Formula  Space group  Case  Functional  Remark  Result
Si(100)-(2×1), with one OH and one H on each dimer, and every OH on the same side of the row  -  band of the O-H stretch of hydrogen-bonded OH bonded to Si (one mode per cell) at the reacting site before the step O-H* + O-MoO2Cl* → (O)2MoO2* + HCl (earlier: MoO2Cl2 binds at O-H and loses Cl as HCl), 1.2 nm² cell  r2SCAN+rVV10  rough for a hydrogen-bonded group  anharmonic frequency (Morse estimate) 3337 cm^-1
V_Si + 4 H near the SiO$_2$/Si$_{0.75}$Ge$_{0.25}$(001) interface, Si$_{0.75}$Ge$_{0.25}$ strained to the Si lattice  -  3.5 Å into the Si0.75Ge0.25 from interface 1  HISS  one site in one model; a nearby site is lower; a lower state of another sort isn't counted; not checked against measurements  energy to remove 4 H atoms to the free-atom limit, Fermi level at the bottom of the Si$_{0.75}$Ge$_{0.25}$ conduction band 11.98 eV
wurtzite InN  P63mc  Re on In's site  r2SCAN  -  d$_{NN}$(Re–N) at q = +4 1.84 Å; displacement of Re from the lattice site in charge state +4 0.01 Å
rutile GeO2 (P42/mnm) with Ti on 2.08% of the Ge sites (7.5×10²⁰ cm⁻³)  -  periodic array of neutral dopants, at the undoped r2SCAN lattice, no spin-orbit coupling  LAK on r2SCAN geometries  not checked against measurements  impurity scattering potential for electrons (rms matrix element times cell volume) at q = 0.62 Å⁻¹ and 1.07 eV from the conduction band edge 52 eV Å³
a-In–Ga–Zn–O with cation ratio In:Ga:Zn = 2:2:1  -  In atom (bonded to 5 O; to 6 O without the defect; 3.27 Å from the defect) at interstitial H (charge +1; as a hydroxyl; nearest metals In at 2.7 Å, Zn at 2.9 Å, In at 3.0 Å, Zn at 3.0 Å and In at 3.0 Å)  r2SCAN  such values missed their lab check, which had only other elements; a learned potential made the glass; includes a lasting rearrangement of the glass  ¹¹⁵In quadrupolar coupling constant C_Q 121 MHz; asymmetry parameter of the nuclear quadrupole interaction 0.32
F-covered Ta(110) (0.8 F atoms per nm² on the terrace)  -  etch step *TaF + *F → TaF2(g) (the Ta is an adatom, and takes F from the terrace), 1.23 nm² cell  r2SCAN+rVV10  not checked against measurements; a higher saddle may lie on the way; the open-shell product is less sure  overall activation barrier including product desorption (maximum energy increase from any state to a subsequent one) 5.32 eV
a-In–Ga–Zn–O with cation ratio In:Ga:Zn = 1:1:4  -  Zn atom (bonded to 4 O at 1.93 to 2.04 Å), defect-free, quenched sample 5  LAK on r2SCAN geometries  such values missed their lab check; a learned potential made the glass  ⁶⁷Zn quadrupole coupling constant (C_Q) 19.9 MHz
atomic N adsorbed on clean Re(0001)  -  coverage 0.95 per nm²  RPBE  the same calculation in r2SCAN+rVV10 missed its lab check  adsorbate binding energy E$_b$ (more negative = stronger binding) -6.23 eV; E$_{ad}$ referenced to 0.5 N$_2$ -1.17 eV
a-In–Ga–Zn–O with cation ratio In:Ga:Zn = 2:1:2  -  In atom (with a share of the trapped electrons; neighbours O at 2.18 and 2.19 Å; nearest metal Zn at 3.06 Å; 3.56 Å from the defect) at interstitial H (charge -1; as a hydroxyl; nearest metals Zn at 2.4 Å, In at 2.5 Å, Zn at 2.6 Å, Zn at 3.0 Å and In at 3.0 Å)  HSE06 on r2SCAN geometries  such values missed their lab check, which had only other elements; a learned potential made the glass; it may ionize in a larger cell; metals trap two of the electrons, and in HSE06 such forms are almost never as stable as charge +1; includes a lasting rearrangement of the glass  ¹¹⁵In quadrupolar coupling constant C_Q 360 MHz; asymmetry parameter of the nuclear quadrupole interaction 0.48
interstitial O near the interface of orthorhombic HfO2(100) on amorphous SiO2  -  5.6 Å into the orthorhombic HfO2 from interface 2, bonded to 3 Hf + 1 O at charge 0, bonded to 3 Hf at charge -2  HISS  one site in one model; shallow levels aren't counted  stable charge state with the Fermi level at the VBM of orthorhombic HfO$_2$ 0.00 e; lowest-energy charge state with the Fermi level at the conduction-band minimum of orthorhombic HfO$_2$ -2 e
gas-phase dissociative ionization e⁻ + NbCl5(NCMe) → NbCl5⁺ + MeCN + 2 e⁻  -  NCMe: acetonitrile  r2SCAN-D4//ωB97X-D3(BJ)  not checked against measurements  thermodynamic energy threshold E$_{thr}$ at 0 K 10.75 eV
AlN  -  pair made of a silicon substitutional on aluminum and a boron substitutional on aluminum (Si$_{Al}$–B$_{Al}$), charge -1, C1 symmetry, local vibrational mode: the highest of 4, mainly a stretch of N-Si  PBEsol at r2SCAN's lattice  -  wave number within the harmonic approximation 955 cm^-1
MoSi$_2$  -  surface step with line direction [1$\bar{1}$0] on the (110) plane, C11b structure, unreconstructed, one layer high  PBEsol  the same calculation in r2SCAN+rVV10 missed its lab check; not converged with the slab's thickness or the k-mesh  line energy of an isolated step (extrapolated from terraces 7.8 to 15.6 Å wide) 40.5 meV/Å
GaAs  -  pair made of a tin substitutional on gallium and a nitrogen substitutional on arsenic (Sn$_{Ga}$–N$_{As}$), charge 0, spin 1/2, about C3v symmetry, nucleus: As with 4 Ga at 2.46 Å, 8.27 Å from the atom with the most spin, mean of 3 alike  PBEsol on HSE06 geometries  a mean over unlike nuclei or directions; the isotropic part lacks core polarization; in a test radical the isotropic part was over 25% off the all-electron value  Fermi contact hyperfine constant of ⁷⁵As 58.5 MHz; ⁷⁵As anisotropic HFCC (A∥ − A$_{iso}$)/2 4.54 MHz
monoclinic ZrO$_2$  No. 14  pair made of a titanium substitutional on zirconium and a carbon substitutional on oxygen (Ti$_{Zr}$–C$_{O}$), charge -1, spin 1/2, on the O site with 4 Zr at a mean 2.21 Å, about C1 symmetry, nucleus: Zr with 6 O at 2.04 to 2.32 Å and 1 C at 2.26 Å, 2.26 Å from the atom with the most spin  DD-PBE0 on HSE06 geometries  hardly checked against measurements for such a metal; this charge is never the stable one; the isotropic part is numerically unsure by about 3 MHz; the isotropic part lacks core polarization  isotropic component of the ⁹¹Zr hyperfine tensor -24.4 MHz
hydroxylated α-Al$_2$O$_3$(0001) surface (15.3 bridging OH nm⁻²)  -  reaction O-H* + Cu(acac)2 → O-Cu(acac)* + Hacac (first ligand exchange), 1.37 nm² cell  r2SCAN+rVV10  the saddle may be that of another motion  transition-state interatomic distance of the H–O bond made in the reaction 0.98 Å; transition-state interatomic distance of the Cu–O bond made in the reaction 1.90 Å; R(O-H) in the transition-state geometry, bond broken 2.13 Å; transition-state interatomic distance of the Cu–O bond broken in the reaction, smaller of two values 2.08 Å; R(Cu-O) in the transition-state geometry, longer of the two bonds broken 3.38 Å; lower limit of the transition-state imaginary frequency 76 cm^-1
monoclinic Ga$_2$O$_3$  -  pair made of a sulfur substitutional on oxygen and an iron substitutional on gallium (S$_{O}$–Fe$_{Ga}$), in its lowest form at each charge  DD-r2SCAN  not checked against measurements  relaxation volume in charge state -1 with the Fermi level at the valence band maximum 15.4 Å3; ΔV$_{rel}$ (q = -1, E$_F$ = E$_C$) 8.3 Å3
clean Ag(111)  -  ordered monolayer of the thiol C6HF5S (R-SH → RS* + ½ H2, R = pentafluorophenyl), 3.97 molecules per nm², 2 per cell  BEEF-vdW on rev-vdW-DF2 geometries  not checked against measurements; without the metal adatoms that real thiolates bind  per-molecule reaction energy ΔE$_r$ (from the uncoated surface and gaseous reactant, ΔE$_r$ < 0 favorable) -0.60 eV
a-In–Ga–Zn–O with cation ratio In:Ga:Zn = 1:4:1  -  O atom (bonded to 1 In and 2 Ga; 3.49 Å from the defect) at an O vacancy (charge 0; the missing O was bonded to 3 Ga; nearest metals Ga at 1.5 Å, Ga at 1.6 Å, Ga at 2.6 Å, Ga at 3.5 Å and Zn at 3.5 Å)  r2SCAN  such values missed their lab check; a learned potential made the glass  ¹⁷O C_Q 5.35 MHz; asymmetry parameter of the nuclear quadrupole interaction 0.40
α-quartz SiO2(10-10) with 7.6 vicinal silanols per nm², after adsorbing 6.1 HF per nm²  -  removal of one surface atom as H2O(g), 1.31 nm² cell  HSE06//r2SCAN+rVV10  not checked against measurements; an upper bound  ΔE$_{removal}$ at the most favorable site found, with any ligands drawn from the surface 0.55 eV
N vacancy near the interface of SiO2 on Si3N4 (model 2)  -  2.2 Å into the amorphous Si3N4 from interface 2, at a site bonded to 3 Si  HSE06  one site in one model; a metastable level; not converged with the cell's size; this method missed its lab check; includes rebonding  vertical charge transition level above the VBM of amorphous Si$_3$N$_4$ (charge +2 → +3) -0.75 eV; energy gained by relaxing the defect in charge state +3 from the geometry of charge state +2 3.21 eV; mass-weighted structural difference between the equilibrium geometries in charge states +3 and +2 7.7 amu^½ Å
Si0.5Ge0.5(100), with OH on each dimer's Si and H on its Ge, on alternate sides of the row  -  etch step (*Ge)(*GeH)(*Si)Si(OH) + HF(g) + HF(g) → (*Ge)(*Si)SiF(OH) + *GeH2 + HF(g) (HF breaking the Si-Ge dimer bond, with a second HF as the proton's relay), at the Si that starts bonded to O at 1.66, Si at 2.36, Ge at 2.40 and Ge at 2.46 Å, whose 2.46 Å bond breaks, 1.22 nm² cell  HSE06-D3(BJ)//r2SCAN+rVV10  not checked against measurements; one random arrangement of the alloy  total adsorption energy of the two co-adsorbed reactants (negative for exothermic adsorption) -1.33 eV
rhombohedral LaAlO3  R-3c  N on O's site next to a vacancy of Al, charge +2, C1 symmetry  PBEsol at r2SCAN's lattice  -  ⟨d(N–O)⟩ over 2 O neighbors of the defect N 1.273 Å
amorphous In-Zn oxide (In:Zn = 2:1)  -  In atom (with a share of the trapped electrons; neighbours O at 2.07, 2.16, 2.26, 2.37 and 2.39 Å; nearest metal In at 2.94 Å; 6.71 Å from the defect) at an O vacancy holding one H (charge -1; as H on metal; the missing O was bonded to 3 In and 1 Zn; nearest metals In at 1.8 Å, In at 2.3 Å, Zn at 2.7 Å, In at 3.7 Å and In at 3.8 Å)  r2SCAN  such values missed their lab check, which had only other elements; a learned potential made the glass; it may ionize in a larger cell; metals trap two of the electrons, and in HSE06 such forms are almost never as stable as charge +1  ¹¹⁵In quadrupolar coupling constant C_Q 233 MHz; asymmetry parameter of the nuclear quadrupole interaction 0.59
clean Al(111)  -  band of the antisymmetric C-H stretch of CH3 bonded to Si (4 modes per cell) at the reacting site after the step SiMe3* → SiMe2* + Me* (earlier: SiMe3(NMe2) dissociates at its bond to NMe2), 1.1 nm² cell  PBEsol  not checked against measurements; the product may have lower forms  per-cell infrared absorption intensity for light polarized normal to the surface 4.0 km/mol
gaseous SiH3(NC4H8)  -  name: (pyrrolidino)silane  G0W0@ωB97X-D3(BJ)//ωB97X-D3(BJ)  not checked against measurements  binding energy of occupied level 16, counted from the highest, with levels of like energy grouped 23.4 eV; binding energy of occupied level 17, counted from the highest, with levels of like energy grouped 24.1 eV; binding energy of occupied level 18, counted from the highest, with levels of like energy grouped 28.2 eV
isolated slab with 6 metal-atom layers built from bulk ferroelectric Pca21 HfO$_2$ in the (010) orientation  -  polar axis c, 2×1 cell, bare, doped with 2 N for O and 1 O vacancy per 53 Å² cell, dopants in the second cation layer at the face with the higher vacuum level before doping  r2SCAN+rVV10  not checked against measurements  average cation coordination of N 4; average N–ligand distance in the first coordination shell 2.145 Å; mean net atomic charge of N from Bader analysis -1.73 e; closest N-to-O-vacancy distance 2.82 Å; shortest interatomic distance d(N–N) 3.10 Å; shortest distance from O vacancy to N 4.48 Å
Al at the Ru(0001)/Si-terminated 3C-SiC(111) coincidence interface  -  one solute atom per 0.76 nm², matched at 4:3 surface cells, rotated by 30°, SiC strained by 1.4% and 1.4%  PBEsol  not checked against measurements; an idealized interface, with no sites tried inside the SiC  segregation energy at the most stable site, relative to a substitutional site in bulk Ru (negative = favorable segregation) -0.58 eV
α-PbO$_2$-type TiO$_2$ with 1 Mg and 1 W both substituting for Ti per 16 formula units  -  lowest arrangement found, stress-free, space group P1  HSE06 on r2SCAN+rVV10 geometries  not checked against measurements; the α-PbO2-type cell's phonons weren't tested  computed E$_g$ 4.17 eV
[Rh(H$_2$O)$_6$]³⁺ + C$_6$H$_4$N$_3$⁻ ⇌ [Rh(C$_6$H$_5$N$_3$)(OH)(H$_2$O)$_4$]²⁺ + H$_2$O in water  -  ligand, in any protonation state: benzotriazole  PBE0-D3(BJ)/SMD//B3LYP-D4 with no outer waters  the same calculation in ωB97M-V/SMD missed its lab check; the method's mean absolute error on like measurements is 10.0 log units  log stability constant (log₁₀ K) at 25 °C 25.2
Mo$_2$C  No. 60  vacancy-mediated chromium diffusion, on Mo's site, paired with a vacancy of Mo, axes a < c < b  optB86b-vdW on r2SCAN geometries  -  m_Cr at the TS 1.11 μ_B
Pt2Al3  P-3m1  free-standing 0.52 nm thick (0001) film, 5 atomic layers, both faces Al-terminated and cut 0.97 Å above the next Pt layer  PBEsol on rescaled r2SCAN geometries  this method missed its lab check on elements' work functions  workfunction ϕ 4.45 eV